Calculated properties

Rh(Me-amd)(CO)₂(ads) → Rh(CH₃NC(CH₃)NCH₂)(CO)₂(ads) + H(ads) on the Rh(111) surface precovered with 7.6 CO per nm², 1.57 nm² cell, Me-amd: N,N'-dimethylacetamidinate; rev-vdW-DF2 (remark: this method missed its lab check on clean surfaces' barriers; any barrier to entering the layer is left out); apparent activation energy relative to the gas-phase reactant -2.18 eV